DFT results

[DFT (r2SCAN)] Ba2AgZn3Ga4 (space group P-4m2, no. 115): interband ε2 (0.5 eV) = 58, interband ε2 (0.75 eV) = 30, interband ε2 (1 eV) = 25, interband ε2 (1.25 eV) = 26, interband ε2 (1.5 eV) = 23, interband ε2 (2 eV) = 14
[DFT (r2SCAN)] CaNb2Ir2 (space group I4/mmm, no. 139): volume = 20.6 Å³ per atom
[r²SCAN shifted to the HSE06 gap] CoPSe (space group Pbca): refractive index at 589 nm (along a) = 5.28, refractive index at 589 nm (along b) = 5.30, refractive index at 589 nm (along c) = 5.26
[DFT (r2SCAN)] V6NiPt (space group Pm-3, no. 200): permittivity at 633 nm (ε1) = -12, permittivity at 633 nm (ε2) = 43
[r²SCAN shifted to the HSE06 gap] CoAsTe (space group P213): refractive index at long wavelengths = 4.62, electronic permittivity = 21.4, refractive index at 589 nm = 5.83, onset of direct absorption at 1 per μm = 1.20 eV, calculated onset above band gap = 0.16 eV, onset of direct absorption at 10 per μm = 1.59 eV
[DFT (r2SCAN)] UWB4 (space group Cmmm, no. 65): elastic constant (C44) = 235 GPa, elastic constant (C55) = 234 GPa, elastic constant (C66) = 217 GPa
[DFT (r2SCAN)] Ni3Ga2S2 (space group R-3m, no. 166): calculated band gap = 0.00 eV
[DFT (r2SCAN)] SrAu6Sn2 (space group P4/mmm): states at the Fermi level per eV per atom of its element (Sr 4d) = 0.29, states at the Fermi level per eV per atom of its element (Au 5d) = 0.073, states at the Fermi level per eV per atom of its element (Sn 5s) = 0.074, states at the Fermi level per eV per atom of its element (Sn 5p) = 0.31
[DFT (r2SCAN)] Na2AgRhF8 (space group Cmmm, no. 65): electron density of states mass = 18 m_e, effective density of conduction states at 300 K = 2e+21 per cm³, distance to the next conduction band of its spin = 0.68 eV, hole mass = 5.2 m_e, hole density of states mass = 6.8 m_e, effective density of valence states at 300 K = 4.5e+20 per cm³
[r²SCAN+rVV10] C6H9N3O5 (space group P-1, no. 2): electrons per atom (filled shells, C 2p) = 2.3, band centre from the valence band top (filled shells, C 2p) = -5.68 eV, electrons per atom (filled shells, H 1s) = 0.5, band centre from the valence band top (filled shells, H 1s) = -6.86 eV, electrons per atom (filled shells, O 2p) = 4.7, band centre from the valence band top (filled shells, O 2p) = -3.72 eV
[DFT (r2SCAN)] Hf3Mn2Ni (space group P4/mmm, no. 123): quadrupole coupling size (Ni) = 10.8 MHz, highest NQR line (Ni) = 5.40 MHz
[DFT (r2SCAN)] Zr2VRh5 (space group Pbam, no. 55): volume = 15.4 Å³ per atom
[DFT (r2SCAN)] LaY2Pd (space group Cmcm, no. 63): mean spins with what they induce (La) = 0.43 μB, mean spins with what they induce (Y) = 0.37 μB
[hybrid DFT (HSE06)] K3LiP2O7 (space group C2221, no. 20): calculated least direct gap = 6.90 eV, calculated band gap with spin-orbit coupling = 6.88 eV
[r²SCAN+rVV10] BiScS2 (space group P2/c, no. 13): volume = 24.4 Å³ per atom
[DFT (r2SCAN)] Hf4CoRu3 (space group Pmmm, no. 47): magnetisation = 0.11 T, spin polarisation at Fermi level = 50 %
[r²SCAN+rVV10] RbLaZnTe3 (space group Cmcm, no. 63): mean Bader basin volume (Rb) = 29.6 Å³, mean Bader basin volume (La) = 23.1 Å³, mean Bader basin volume (Zn) = 17.2 Å³, mean Bader basin volume (Te) = 49.2 Å³
[DFT (r2SCAN)] Y12Ni6Pt (space group Im-3, no. 204): electrons outside the atoms per formula unit = 1.36
[DFT (r2SCAN)] Na2ZnSbH (space group P21/m, no. 11): volume = 22.1 Å³ per atom
[DFT (r2SCAN)] La6RuAg5 (space group Cmmm, no. 65): interband ε2 (3 eV) = 10, interband ε2 (5 eV) = 5.9
[r²SCAN+rVV10] SrGe2As2 (space group R-3m, no. 166): quadrupole coupling size (Ge) = 15.7 MHz, highest NQR line (Ge) = 2.62 MHz, field gradient Vzz (As) = -8.19 ×10²¹ V/m², field gradient's asymmetry (As) = 0.00, quadrupole coupling size (As) = 61.6 MHz, highest NQR line (As) = 30.8 MHz
[DFT (r2SCAN)] Pr5Si3N9 (space group Cmce, no. 64): electron density of states mass = 1.9 m_e, effective density of conduction states at 300 K = 6.5e+19 per cm³, distance to the next conduction band = 0.00 eV, hole mass = 1.2 m_e, hole density of states mass = 1.7 m_e, effective density of valence states at 300 K = 5.4e+19 per cm³
[r²SCAN+rVV10] Ba2OBrF (space group P3m1, no. 156): field gradient Vzz (O) = -1.46 ×10²¹ V/m², field gradient's asymmetry (O) = 0.00, quadrupole coupling size (O) = 0.907 MHz, highest NQR line (O) = 0.272 MHz, field gradient Vzz (Br) = 3.29 ×10²¹ V/m², field gradient's asymmetry (Br) = 0.00
[r²SCAN shifted to the HSE06 gap] Ag3BS3 (space group C2/c): calculated onset above band gap = 0.51 eV, onset of direct absorption at 10 per μm = 3.08 eV, direct absorption at 589 nm = 0.00 per μm, efficiency of an ideal solar cell 0.5 μm thick by direct absorption = 8.4 %